Simulation summary

r2SCAN predicts that O-deficient site (V_O) with added H close to the a-SiO2/a-InGaZnO4 interface (d_int = 1.6 Å (in a-SiO2, from interface #1)) (remark: one site in one model; one charge is only metastable; the passivant doesn't stay bonded at the defect; an unsure charge correction; the same calculation in HSE06 missed its lab check) has a (+3/+1) charge transition level above the VBM of amorphous InGaZnO4 of 1.75 eV.